DFT results

| Compound | Space group | Case | Method | Result | expt. |
|---|---|---|---|---|---|
| tetragonal BaO | #129 | - | DFT-LDA | lowest zone-center optical phonon frequency (negative if imaginary) 119.1 1/cm | - |
| cubic perovskite CsPbF3 | - | (001) in-plane biaxial strain of -2% | WC | lowest zone-center optical phonon frequency (negative if imaginary) -96.04 1/cm | - |
| tetragonal SnO2 | #137 | - | revPBE | lowest zone-center optical phonon frequency (negative if imaginary) 63.54 1/cm | - |
| MnTi2S2Se2 | C2/m | - | SevenNet-0 (machine-learned potential) | lowest zone-center optical phonon frequency (negative if imaginary) 76.25 1/cm | - |
| half-Heusler NbRuSb | F-43m | - | MACE-MPA-0 (machine-learned potential) | lowest zone-center optical phonon frequency (negative if imaginary) 186.4 1/cm | - |
| orthorhombic ordered Si0.5Ge0.5 | #44 | - | Tersoff (force field) | lowest zone-center optical phonon frequency (negative if imaginary) 114.5 1/cm | - |
| orthorhombic ZrTaSi2 | #38 | - | PET-OMAD-S (machine-learned potential) | lowest zone-center optical phonon frequency (negative if imaginary) 49.05 1/cm | - |
| monoclinic H2CdGeO4 | #6 | - | SevenNet-l3i5 (machine-learned potential) | lowest zone-center optical phonon frequency (negative if imaginary) 101.3 1/cm | - |
| cubic perovskite CsCdF3 | Pm-3m | - | DFT (PBEsol) | lowest zone-center optical phonon frequency (negative if imaginary) 77.25 1/cm; one-third of the trace of the high-frequency dielectric tensor 2.684 | - |
| GeSb2Se4 | I-4m2 | - | RPBE | lowest zone-center optical phonon frequency (negative if imaginary) -127.9 1/cm | - |
| rhombohedral ScZnAlO4 | #160 | (0001) in-plane biaxial strain of -1% | PET-OMAD-S (machine-learned potential) | lowest zone-center optical phonon frequency (negative if imaginary) 102.8 1/cm | - |
| rhombohedral ordered CoGe0.25Si0.75 | #146 | under uniaxial strain of +1.5% in the [0001] direction, other dimensions fixed | GFN1-xTB (tight binding) | lowest zone-center optical phonon frequency (negative if imaginary) 139.8 1/cm | - |
| rhombohedral ordered In0.5Ga0.5S | #160 | (0001) in-plane biaxial strain of -1% | PBE+D3(BJ) | lowest zone-center optical phonon frequency (negative if imaginary) 56.37 1/cm | - |
| Ga4P3As | P-4m2 | -1.6% biaxial strain in the (001) plane | SevenNet-l3i5 (machine-learned potential) | lowest zone-center optical phonon frequency (negative if imaginary) 73.91 1/cm | - |
| fluorite-type CoSi2 | Fm-3m | +0.5% uniaxial strain along [111] | PET-OMAD-S (machine-learned potential) | lowest zone-center optical phonon frequency (negative if imaginary) 327.4 1/cm | - |
| MoSeTe | P-6m2 | - | rev-vdW-DF2 | lowest zone-center optical phonon frequency (negative if imaginary) 26.55 1/cm | - |
| AuAlS2 | P-3m1 | - | DFT (PBEsol) | lowest zone-center optical phonon frequency (negative if imaginary) -86.48 1/cm | - |
| Au2In3Bi | R3m | - | PET-OMAD-S (machine-learned potential) | lowest zone-center optical phonon frequency (negative if imaginary) 29.72 1/cm | - |
| TiWO5 | I4mm | - | MACE-MPA-0 (machine-learned potential) | lowest zone-center optical phonon frequency (negative if imaginary) -133.6 1/cm | - |
| MgSiN2 | R-3m | - | DFT (PBEsol) | lowest zone-center optical phonon frequency (negative if imaginary) 283.6 1/cm; one-third of the trace of the high-frequency dielectric tensor 5.141; orientationally averaged refractive index in the long-wavelength limit 2.267; Δn (n_e − n_o) -0.076 | - |
| 8H-ZnS | P63mc | - | DFT (PBE) | lowest zone-center optical phonon frequency (negative if imaginary) 33.05 1/cm; one-third of the trace of the high-frequency dielectric tensor 5.934; orientationally averaged refractive index in the long-wavelength limit 2.436; Δn (n_e − n_o) 0.006 | ZnS (phase not stated): electronic permittivity = 5.2, refractive index = 2.37 (single value); ZnS (wurtzite, P63mc): size of the birefringence = 0.02 |
| hexagonal Na3Sb | - | (0001) in-plane biaxial strain of +1.6% | PET-OMAD-S (machine-learned potential) | lowest zone-center optical phonon frequency (negative if imaginary) 43.55 1/cm | - |
| rhombohedral Sc2InAl2N5 | #166 | - | PET-MAD-S 1.6 (machine-learned potential) | lowest zone-center optical phonon frequency (negative if imaginary) 105.3 1/cm | - |
| tetragonal SnSi11 | #115 | - | r2SCAN meta-GGA | lowest zone-center optical phonon frequency (negative if imaginary) 70.61 1/cm | - |